When Ge(111) with 1 ML on-top Cl (one per top Ge) and 1.6 O/nm² adsorbed (1.25 nm² surface cell) is calculated with r²SCAN+rVV10 (remark: a rebuilt layer, which a real surface needn't reach; from a provisional projection), the average O-Ge ICOHP for added O bonded to 2 Ge (at least one of them more than 0.6 Å above the O) is -7.06 eV and the average O-Ge bond order (ICOBI) for added O bonded to 2 Ge (at least one of them more than 0.6 Å above the O) is 0.75.